Simulation summary

| Compound | Symmetry | Theory | Heat of formation [eV/atom] |
|---|---|---|---|
| rhombohedral Na3Y3NpSe8 | No. 166 | r2SCAN+rVV10 | -1.90 |
| Tl3NpPu2Te6 | C2/m | r2SCAN+rVV10 | -1.04 |
| K2NaYI6 | R3 | r2SCAN+rVV10 | -1.60 |
| tetragonal NbNi6Al | No. 123 | DFT (r2SCAN) | -0.37 |
| hexagonal TmZnAl | No. 194 | DFT (r2SCAN) | -0.50 |
| Ca2Pd6As2P3 | I4/mmm | DFT (r2SCAN) | -0.75 |
| monoclinic Na2MnNpCl8 | No. 10 | r2SCAN+U | -1.96 |
| triclinic AgMn2Cl8 | No. 2 | r2SCAN+U+rVV10 | -1.00 |